Simulation summary

When a neutral Sc vacancy (V_Sc) (next to 2 Sb and 4 Te) in Sc5SbTe4 in I4/m (30-atom simulation cell, with respect to the elemental phases) is calculated with hybrid DFT (HSE06) (remark: doubtful: it includes the strain energy of another functional's geometry), the formation energy is 0.29 eV.
Experimentally, CdSiAs2 (I-42d) has a band gap of 1.55 eV (chalcopyrite). We ran r2SCANh on chalcopyrite CdSiAs2 and found that its calculated widest gap near the Fermi level is 1.612 eV and its calculated gap between filled and empty levels is 1.612 eV.
When a (101)-oriented HfSb2 surface in I4/mcm (9.0 Å thick film) is calculated with PET-OMat-S (machine-learned potential), the surface energy is 0.58 J/m2.
When Gd2CuPtAl8Ge4 in C2/m is calculated with hybrid DFT (HSE06) (remark: doubtful: it includes the strain energy of another functional's geometry), the formation energy is -0.57 eV/atom.
We ran DFT-PBEsol on a (110)-oriented AlRuVTa surface in F-43m (4.4 Å thick film) and found that its density of states within about 0.2 eV of the Fermi level is 1.099 states/eV per atom, its spin polarisation near the Fermi level is 26.04 % and its largest spin moment on one atom is 1.582 μB.
We ran rMS-RPBEl on TiBi2SrO6 in R3 (remark: doubtful: it includes the strain energy of another functional's geometry) and found that its formation energy is -1.90 eV/atom.
We ran DFT (r2SCAN) on Sr2La6Li3Mg in I4mm and found that its density is 4.088 g/cm³, its mean distance to the nearest neighbour is 3.459 Å, its lattice constant a is 5.593 Å, its lattice constant c is 27.37 Å, its mean distance from Mg to its 13 nearest neighbours is 3.602 Å and its mean distance from Li to its 13 nearest neighbours is 3.593 Å.
When SnCu2Au2Sb in I4mm is calculated with HISS, the density of states within about 0.2 eV of the Fermi level is 0.243 states/eV per atom.
When Se substituting for Cd in Cd2SnO4 in Pbam (1 in 8) is calculated with r2SCAN+D3(BJ), the calculated widest gap near the Fermi level is 1.280 eV.
We ran hybrid DFT (HSE06) on S-site P (P_S) (site 3 of 4) in Zn3Cd4S4Se3 in R3m (1 out of 12) (remark: doubtful) and found that its calculated widest gap near the Fermi level is 1.703 eV, its net spin moment of the cell is 0.000 μB and its largest spin moment on one atom is 0.000 μB.
We ran PET-OMat-S (machine-learned potential) on PtRhGe in F-43m and found that its bulk modulus is 176 GPa.
When Re-site Ta (Ta_Re) (site 1 of 2) in MoRe3O12 in Pmmm (1 out of 6) is calculated with DFT (r2SCAN), the density of states within about 0.4 eV of the Fermi level is 0.164 states/eV per atom.
We ran DFT (r2SCAN) on a (10-10)-oriented WSc6Sb2 surface in P-62m (13.1 Å thick film) and found that its surface energy is 1.03 J/m2.
We ran hybrid DFT (HSE06) on Sc-site Y (Y_Sc) in Zn4ScLa in F-43m (1 out of 4) and found that its density of states within about 0.4 eV of the Fermi level is 0.496 states/eV per atom.
We ran DFT-PBEsol on a neutral Si vacancy (next to 4 Si) in Sn3Si5 in P-4m2 (32-atom cell, Sn-rich) and found that its formation energy is 2.99 eV.
When ZnAgTi4 in P4/mmm is calculated with r2SCAN+SOC (remark: doubtful: it includes the strain energy of another functional's geometry), the formation energy is -0.13 eV/atom.